Crystal & Case & Functional & Remark & Modification-induced vacuum level shift, measured against the potential deep inside the slab [eV] \\
\hline
hexagonal La2O3(0001) with 5.8 HCl nm⁻² adsorbed on the initially clean surface & 1.20 nm² cell & HSE06//r2SCAN+rVV10 & a rebuilt layer, which a real surface needn't reach & 1.19 \\
H-terminated Si(100)-(2×1), one H per dimer atom, with 2.5 HF per nm² adsorbed & 1.18 nm² cell & rev-vdW-DF2//r2SCAN+rVV10 & a rebuilt layer, which a real surface needn't reach; r2SCAN+rVV10 missed its lab check on level shifts & 0.38 \\
originally adsorbate-free Ge(100) with buckled dimer rows in p(2×2) order, with 7.8 Cl nm⁻² added by adsorption & 1.28 nm² cell & HSE06//r2SCAN+rVV10 & a rebuilt layer, which a real surface needn't reach; r2SCAN+rVV10 missed its lab check on level shifts & 1.49 \\
initially bare anatase TiO2(001), after adsorbing 10.9 HBr per nm² & 1.28 nm² cell & RPBE//r2SCAN+rVV10 & a lower structure may exist; a rebuilt layer, which a real surface needn't reach; the starting surface has a lower form & 0.92 \\
initially bare α-Al2O3(1-102), after replacing 0.8 O per nm² by 2 F each & 1.22 nm² cell & HSE06//r2SCAN+rVV10 & - & 0.57 \\
4H-SiC(0001), with one H on each top Si atom, after replacing 3.1 H per nm² by I & 0.98 nm² cell & rev-vdW-DF2//r2SCAN+rVV10 & on the hexagonally stacked one of this polytype's two terraces; r2SCAN+rVV10 missed its lab check on level shifts & 0.22 \\
GaN(10-10):NH2,H (one NH2 per top Ga, one H per top N) with 2.0 NH2 nm⁻² → Cl & 0.99 nm² cell & HSE06//r2SCAN+rVV10 & - & 0.84 \\
HF/fluorinated Y2O3(111) (bixbyite, 0.5 HF per nm² adsorbed on a surface with 3.1 bridging F per nm²) & 1.94 nm² cell & rev-vdW-DF2//r2SCAN+rVV10 & - & -0.29 \\
a rearranged form of bare monoclinic ZrO2(001), after replacing 5.6 O per nm² by 2 F each & 1.07 nm² cell & HSE06//r2SCAN+rVV10 & - & 0.84 \\
diamond(100)-(2×1), with one H on each dimer atom, after adsorbing 1.0 O per nm² & 1.01 nm² cell & r2SCAN+rVV10 & a rebuilt layer, which a real surface needn't reach; this method missed its lab check on level shifts & 0.25 \\
reconstructed, initially bare β-Si3N4(0001) surface with 0.7 HF/nm² adsorbed & 1.50 nm² cell & HSE06//r2SCAN+rVV10 & - & -0.19 \\